1. orthorhombic MoCoNi2Si5 (No. 44), +2% isotropic strain within the (100) plane: PBEsol density of electronic states g(E) within roughly 0.2 eV on either side of the Fermi level 0.581 states/eV per atom, energy difference ΔE with respect to the unstrained lattice 10.25 meV per atom, average of the two in-plane principal stresses (tension taken as positive) 6.039 GPa
2. ZnTiN2 (I41/amd): r2SCAN density of electronic states g(E) within roughly 0.2 eV on either side of the Fermi level 0.036 states/eV per atom
3. trigonal TiCo2PdSi5 (No. 156): r2SCAN density of electronic states g(E) within roughly 0.2 eV on either side of the Fermi level 0.417 states/eV per atom
4. rhombohedral LaPdCuCd (No. 160), using the LaPdCuZn cell parameters: HSE06 density of electronic states g(E) within roughly 0.2 eV on either side of the Fermi level 0.455 states/eV per atom, mean carrier speed at the Fermi energy 6.044 10⁵ m/s
5. tetragonal Ba2CuO2Cl2 (No. 139), using the Sr2CuO2Cl2 cell parameters: PBEsol density of electronic states g(E) within roughly 0.2 eV on either side of the Fermi level 0.118 states/eV per atom
6. Cu3SbTe4 (I-42m), +3% biaxial strain in the (001) plane, other dimensions held: PBEsol density of electronic states g(E) within roughly 0.2 eV on either side of the Fermi level 0.418 states/eV per atom, energy difference ΔE with respect to the unstrained lattice 17.20 meV per atom, average of the two in-plane principal stresses (tension taken as positive) 3.240 GPa
7. CoMn (Pnma): HSE06 density of electronic states g(E) within roughly 0.2 eV on either side of the Fermi level 0.617 states/eV per atom
8. trigonal RuPt6Ag3 (No. 156): AM05 density of electronic states g(E) within roughly 0.2 eV on either side of the Fermi level 1.005 states/eV per atom
9. orthorhombic Cr2MoCo5 (No. 65): SOGGA density of electronic states g(E) within roughly 0.2 eV on either side of the Fermi level 1.208 states/eV per atom
10. tetragonal CeRuAsO (No. 129): HSE06 density of electronic states g(E) within roughly 0.2 eV on either side of the Fermi level 0.155 states/eV per atom, spin polarization around the Fermi energy -2.15 %, maximum local spin moment 0.900 Bohr magnetons
11. CoNi4 (I4/mmm), on the lattice of RhNi4: r2SCAN+rVV10 density of electronic states g(E) within roughly 0.2 eV on either side of the Fermi level 1.132 states/eV per atom, spin polarization around the Fermi energy -75.16 %, maximum local spin moment 2.010 Bohr magnetons, orbital part of the moment on the most strongly magnetic element 0.098 Bohr magnetons
12. Ti4W5 (I4/mmm), +3.6% uniaxial strain along [100]: r2SCAN density of electronic states g(E) within roughly 0.2 eV on either side of the Fermi level 1.141 states/eV per atom, energy difference ΔE with respect to the unstrained lattice 11.42 meV per atom, tension-positive uniaxial stress 6.443 GPa